Calculated properties

r2SCAN, calibrated run on CrFeKCs3O8 (P3m1) finished: Mössbauer isomer shift (IS) of iron-57 = -1.01 mm/s
r2SCAN, calibrated run on FeLaGe2O7 (P2_1/c) finished: Mössbauer isomer shift (IS) of iron-57 = 0.44 mm/s
r2SCAN, calibrated run on Al6Co5Fe5Si4 (I-4), element: Fe finished: Mössbauer isomer shift (IS) of iron-57 = 0.23 mm/s